First-principles data

## bare Ru(0001) versus amorphous Si3N4 with 4.3 NH2 and 4.3 NH per nm², initial uptake of tricarbonyl(2,3-dimethylbutadiene)ruthenium after the inhibitor aniline (100 Pa; a layer with a one-molecule gap in each cell wherever it stays), precursor at 10 Pa
transition-state theory on rev-vdW-DF2//r2SCAN+rVV10 (no better than guessing on published processes) results
remark: this method missed its lab check on sticking probabilities; first steps on ideal surfaces, not a film's selectivity; one patch of a glass that a learned potential made; the slab has a lower form; this approach missed its lab check on selectivity; uptake on Ru(0001) may be too high
log10 of the uptake rate on Ru(0001) over that on Si3N4 (150 °C): 17.5
log10 of the uptake rate on Ru(0001) over that on Si3N4 (250 °C): 15.0
log10 of the uptake rate on Ru(0001) over that on Si3N4 (350 °C): 13.3